{"formula": "ScGaAl2N4", "sg": "P4mm", "case": "-3% uniaxial strain along [100], other dimensions held", "xc": "DFT-PBE", "remark": "doubtful", "static permittivity": 41.8}
{"formula": "monoclinic GaAlB2N4", "sg": "Cm", "case": "biaxially strained by -2% in the (100) plane", "xc": "DFT-PBEsol", "volume [Å³/atom]": 8.0}
{"formula": "cubic LiMg2Pt", "sg": "Fm-3m", "case": "biaxially strained by -0.5% in the (001) plane", "xc": "DFT-PBEsol", "volume [Å³/atom]": 16.1}
{"formula": "SnGeO4", "sg": "Cmmm", "case": "+2% biaxial strain in the (001) plane", "xc": "SevenNet-l3i5 (machine-learned potential)", "lowest optical phonon at the zone centre (negative if imaginary) [cm⁻¹]": 135.6}